clean Si(001)-2×1, band of the Si-H stretch of SiH bonded to three Si (one mode per cell) at the reacting site after the step SiH3CH3(g) → SiH2CH3* + H* (at neighbouring atoms of two dimers in one row (bare Si and bare Ge)), 2.4 nm² cell by r2SCAN+rVV10 (remark: not checked against measurements; this method's intensities are noisy on Si and Ge, and weak ones by twofold or more; the product may have lower forms) -> IR intensity per cell with the field normal to the surface 15 km/mol